Calculated properties

CaSc$_2$MoO$_6$ (R3, No. 146), neutral antisite Ca on the Sc sublattice (Ca$_{\mathrm{Sc}}$) (site 1 of 2), 40 atoms/cell | r2SCAN meta-GGA | total spin moment per cell: 7 μ_B | largest on-site spin moment: 1.179 μ_B